Simulation summary

crystal & case & functional & remark & net Mo atom uptake per ALD cycle at 100 °C [atoms/nm²] & net Mo atom uptake per ALD cycle at 200 °C [atoms/nm²] & net Mo atom uptake per ALD cycle at 300 °C [atoms/nm²] & net Mo atom uptake per ALD cycle at 400 °C [atoms/nm²] \\
\hline
thermal ALD of Mo on Mo(110) from Mo(PhMe)2, then CH3CH2I, then H2 & doses: 10 Pa for 2 s then 100 Pa for 10 s then 100 Pa for 10 s, with 5 s purges & a mean-field microkinetic model on r2SCAN+rVV10//rev-vdW-DF2 (worse than guessing on published processes) & this model missed its lab check; the model has no sink for the precursor's carbon, so any that stays limits growth; no growth of Mo, with solid MoC favoured; that may be false, as this functional puts deposition too far uphill & 0.00 & 0.00 & 0.00 & 0.0087 \\